formula, system, functional, remark, result
α-cristobalite SiO2(101) surface with 4.9 single silanols/nm², "etch step (*O)Si(OH)3 + H3PO4(g) → *OH + Si(OH)3(OPO(OH)2)(g) (H3PO4 breaking the last Si-O back bond; once the site has reacted with 2 H2O), 1.63 nm² surface cell", HSE06-D3(BJ)//r²SCAN+rVV10, r2SCAN+rVV10 missed its lab check on barriers, forward barrier from the adsorbed state 1.97 eV; ΔE_TS vs. isolated reactants 0.59 eV
a-InGaZnO4 at a low density of 5.24 g/cm³, O atom (of those within 4 Å) whose 1s level changes most at an O vacancy (charge 0), r²SCAN with a full core hole, such values missed their lab check; a learned potential made the glass; some sites include a lasting rearrangement of the glass, "E_onset(defect) − E_onset(defect-free) for the O K edge of the same atom, averaged over 17 sites -0.18 eV; minimum signed shift among 17 sites of the O K-edge NEXAFS onset from that of the same atom in the defect-free cell -0.71 eV; highest value over 17 sites of the oxygen K-edge X-ray absorption onset shift, referenced to the same atom without the defect 0.86 eV; SD (1σ) of the shift in O K-edge XANES onset energy over 17 sites 0.40 eV; ΔE_onset at the O K absorption edge (same atom, with defect minus without), mean over the 4 sites with 1 In + 2 Ga coordination 0.03 eV; shift of the onset of the O K-edge absorption (relative to the same atom without the defect, mean over the 3 sites where it's bonded to 1 In, 1 Ga and 1 Zn) -0.19 eV"